First-principles data

At the DFT (r2SCAN) level, the (11-23) surface of Cu2HfGa in P63/mmc shows an E_vac − E_F of 4.2 eV.
According to HSE06+D3, O1 S1 Sb2 Se1 in C2/m, no. 12 has a computed minimum vertical gap between the valence and conduction bands of 1.44 eV, a ρ of 5.80 g cm⁻³ and a formation energy ΔE_cp relative to the most competing phases of 3 meV per atom.
According to DFT (r2SCAN), Mn1 Mo1 Ta4 in P4/mmm, no. 123 has a computed E_g of 0.0 eV.
According to r2SCANh, Cu2 Ge1 Hg1 S3 Se1 in Cm, no. 8 has a computed minimum vertical gap between the valence and conduction bands of 0.85 eV, a computed energy gap including spin-orbit interaction of 0.85 eV, a ρ of 5.79 g cm⁻³ and a formation energy ΔE_cp relative to the most competing phases of 13 meV per atom.
At the DFT (r2SCAN) level, Ga1 Ge1 Ni1 in F-43m, no. 216 shows a magnetic moment per atom of 0.0 Bohr magnetons per atom.
According to DFT (r2SCAN), Ag2HgSiTeS3 in Cm has a clamped-ion permittivity ε_∞ computed with the r2SCAN functional of 7.83.
At the Boltzmann equation in r2SCAN+rVV10 level, Bi4 In2 S9 in P-3c1, no. 165 shows a wave-like tunneling fraction of the lattice thermal conductivity at 300 K from the Boltzmann transport equation with r2SCAN of 33.73 %, a κ_L,max/κ_L,min (r2SCAN+vdW, 300 K) of 1.18, a smallest principal value of the lattice thermal conductivity tensor at 300 K from r²SCAN with van der Waals interactions of 1.22 W m-1 K-1, a r2SCAN+vdW average phonon linewidth-to-frequency ratio at 300 K of 5.4 % and a directionally averaged lattice thermal conductivity κ_L at 300 K from the r2SCAN phonon BTE of 1.29 W m-1 K-1.
According to DFT (r2SCAN), F3 O3 V2 in P1, no. 1 has a formation energy per atom of -2.8 eV per atom.
At the r2SCAN+rVV10 level, Cs1 Mo3 S3 in P63/m, no. 176 shows a V/N of 23 Å³/atom.
At the r2SCAN+U level, LaCuO3 in R-3c shows a mean free path at which the normalized cumulative κ_ph reaches 0.5 at 300 K in r²SCAN+U BTE calculations of 2.8 nm and a relative weight of four-phonon processes in the scattering of heat-conducting phonons at 300 K (r2SCAN+U Boltzmann transport) of 15.0 %.
According to DD-r2SCANH with spin-orbit coupling, Be4 Cd1 Te5 in I-4m2, no. 119 has a computed E_g of 2.5 eV.
According to DFT (r2SCAN), the La1 Ru2 Si2 (001) surface in I4/mmm, no. 139 has an E_vac − E_F of 2.0 eV.
According to DFT (r2SCAN), ordered Ag2Te0.5Se2.5 in I4/m, no. 87 has a magnetic moment per atom of 0.0 Bohr magnetons per atom.
At the r2SCAN+U level, O5 Si1 V2 in Fddd, no. 70 shows a bulk elastic modulus of 200 GPa.
According to PBEsol, with HSE06's band energies, As1 Cl4 Cs1 in P21, no. 4 has a share of electron resistivity from LA and TA phonon scattering (nearest 5%) of 5 %, an electron transport relaxation time τ_e of 1 fs, a μ_e (best axis, full e–ph matrix elements) of 6 cm2/V·s, an absolute value of the Seebeck coefficient S at n = 10¹⁸ cm⁻³ (n-type, same model) of 680 μV/K, a DOS effective mass m*_d of electrons with HSE06 band energies of 6.93 m₀ and an electron mobility weighted by the density-of-states effective mass to the power 3/2 of 39 cm2/V·s.
According to MPB, on r2SCAN with the gap of HSE06, ZnSb2O6 in P42/mnm has a min. wavelength for anomalous dispersion (negative β_2) in a waveguide of 619 nm.